Simulation summary

[HSE06 + spin-orbit coupling] ordered Cd0.5Zn0.5S (P-4m2), p-type carriers: thermopower S with 1e+18 carriers/cm³ at room temperature = 531 uV/K, thermopower S with 1e+19 carriers/cm³ at room temperature = 337 uV/K, thermopower S with 1e+20 carriers/cm³ at room temperature = 163 uV/K, thermopower S with 1e+21 carriers/cm³ at room temperature = 65 uV/K
[HSE06 + spin-orbit coupling] rock-salt InN (Fm-3m), electrons: thermopower S with 1e+18 carriers/cm³ at room temperature = -210 uV/K, thermopower S with 1e+19 carriers/cm³ at room temperature = -68 uV/K